First-principles data

According to GGA-PBE, VF2 (P42/mnm) has a magnetic moment of 1.00 μB per atom. According to SCAN, the neodymium iridium boride NdIr3B2 (P6/mmm) has a magnetic moment of 0.55 μB per atom. According to GGA-PBE, TiCoPt2Al2 (Amm2) has a magnetic moment of 0.02 μB per atom. At the GGA-PBEsol level, Ni2Cu (I4/mmm) shows a magnetic moment of 0.31 μB per atom. At the GGA-PBEsol level, VFe2Hf (Fm-3m) shows a magnetic moment of 0.23 μB per atom. At the revPBE level, Ta2Cr3CN4 (Amm2) shows a magnetic moment of 0.07 μB per atom. According to LDA, the tungsten rhenium sulfide WReS4 (P-6m2) (under 4 GPa) has a magnetic moment of 0.00 μB per atom. According to LDA, PdMn (P4/mmm) (on the lattice of NiMn) has a magnetic moment of 2.04 μB per atom. At the PBE+U level, GeCr2O4 (I2_12_12_1) shows a magnetic moment of 0.00 μB per atom. At the r²SCAN level, the strontium titanium manganese oxide Sr2TiMnO6 (P4/mmm) (remark: not the ground state) shows a magnetic moment of 0.30 μB per atom. At the GGA-PBEsol level, Fe2PtPd intermetallic (Pmm2) (AFM stacking of FM (010) layers) shows a magnetic moment of 0.13 μB per atom. At the r²SCAN level, Li4SbFe3O8 (C2/m) shows a magnetic moment of 0.25 μB per atom. At the GGA-PBE level, Sr2RhO2S2 (Imm2) (+1.5% uniaxial deformation along [001], cell otherwise fixed) shows a magnetic moment of 0.12 μB per atom. According to LDA, TiVO4 (I-4m2) (started as Imm2) has a magnetic moment of 0.14 μB per atom. At the GGA-PBEsol level, Co2NiAl intermetallic (C2/m) shows a magnetic moment of 0.66 μB per atom. At the GGA-PBEsol level, Cd3MnAs2I2 (P3m1) (+1% uniaxial strain parallel to [1-100]) shows a magnetic moment of 0.62 μB per atom. At the GGA-PBE level, Co3InN (Pm-3m) shows a magnetic moment of 0.57 μB per atom. According to GGA-PBE, the barium nickel antimonide BaNi9Sb5 (P6_3/mmc) has a magnetic moment of 0.00 μB per atom. According to GGA-PBE, L10 NiFe has a magnetic moment of 1.58 μB per atom. When Fe0.5Ni0.5 (alloy, Fm-3m) is measured, the saturation moment per atom is 1.56 μB (single crystal, 300 K, disordered, volume magnetization). According to GGA-PBEsol, the samarium potassium oxide SmKO2 (P6_3/mmc) has a magnetic moment of 1.24 μB per atom. At the GGA-PBE level, V3TiS4Se4 (P-6m2) shows a magnetic moment of 0.21 μB per atom. At the GGA-PBEsol level, CuCo4Ni3 (P-4m2) shows a magnetic moment of 1.05 μB per atom. According to GGA-PBEsol, TiSi2 (Fm-3m) has a magnetic moment of 0.08 μB per atom. At the GGA-PBEsol level, the copper manganese arsenide Cu7MnAs4 (P-42m) (under 1 GPa) shows a magnetic moment of 0.21 μB per atom. At the r2SCAN+rVV10 level, Fe2PCl (P4mm) (-2% uniaxial strain parallel to [110]) shows a magnetic moment of 1.28 μB per atom. At the r²SCAN level, NiSnP2O8 (Pmc2_1) shows a magnetic moment of 0.17 μB per atom. At the GGA-PBEsol level, SmAuSn intermetallic (P6_3mc) shows a magnetic moment of 1.86 μB per atom. At the rSCAN level, TiNbW2Co8 intermetallic (P3m1) shows a magnetic moment of 1.02 μB per atom. According to LDA, FeCoNi2 intermetallic (Cm) ((001) plane strained biaxially by +3%) has a magnetic moment of 1.32 μB per atom. At the LDA level, VSn2S5Se (P3m1) (-1.6% uniaxial strain along [1-100]) shows a magnetic moment of 0.11 μB per atom. At the r²SCAN level, Fe2Rh3In intermetallic (P-3m1) ((11-20) plane strained biaxially by +1%) shows a magnetic moment of 1.48 μB per atom. At the GGA-PBEsol level, Fe3Co2Ni7 intermetallic (Amm2) (-1% uniaxial strain parallel to [001]) shows a magnetic moment of 1.30 μB per atom.